First-principles data

Formula	Symmetry	Case	Theory	Remark	Result
ThCr2B6	Immm	-	HSE06+SOC	-	undoped thermopower at 300 K with ∇T along c 0 μV K⁻¹; undoped thermopower at 600 K with ∇T along c -2 μV K⁻¹; undoped thermopower at 900 K with ∇T along c -7 μV K⁻¹
CaLa$_3$Pt$_3$	R-3, rhombohedral	-	DFT-r2SCAN	-	La-site field-gradient asymmetry parameter 0.78
K$_3$AuSe$_2$	R-3c, rhombohedral	197Au Mössbauer parameters	r²SCAN+rVV10	-	Au quadrupole splitting -5.77 mm/s; V$_{zz}$ at the Au nucleus -54.4 ×10²¹ V/m²; Au-site field-gradient asymmetry parameter 0.00
Mn$_2$WAl	Fm-3m, cubic	-	DFT-r2SCAN	-	lowest plasmon energy 18.17 eV
Hg$_3$ZrSe$_2$Cl$_6$	P-3m1, trigonal	-	r²SCAN+rVV10	-	V$_{zz}$ at the Hg nucleus -55.3 ×10²¹ V/m²; Hg-site field-gradient asymmetry parameter 0.09; abs(C$_Q$) for Hg 518 MHz; maximum mercury nuclear quadrupole resonance (NQR) frequency 259 MHz
Rh$_{0.125}$Ge$_{0.875}$Se	Pnma, orthorhombic	randomly mixed alloy	r²SCAN+rVV10	The cell didn't keep the structure that is given, since its layers have bonded to each other (one Rh-Se contact between them has closed from 3.13 to 2.43 Å), so its values are those of a distorted form	alloy formation energy relative to the end members 43.2 meV atom⁻¹; interaction parameter of mixing Ω$_{mix}$ 0.790 eV per shared site; ρ 5.83 g/cc; V/V$_{Vegard}$ − 1 -3.2 %
PdPtZn	Cmmm, orthorhombic	-	DFT-r2SCAN	-	V$_{zz}$ at the Pt nucleus 5.09 ×10²¹ V/m²; Pt-site field-gradient asymmetry parameter 0.48
Cr$_2$SbS$_2$	P2$_1$/m, monoclinic	-	DFT-r2SCAN	-	critical temperature for antiferromagnetic order 209 K